{"formula": "GaAs", "case": "gallium-site beryllium, in its lowest form at each charge", "xc": "r2SCAN", "triply degenerate eigenvalue of the elastic dipole tensor (q = -1, E_F = E_v, > 0 for dilatation of the crystal) [eV]": -5.8}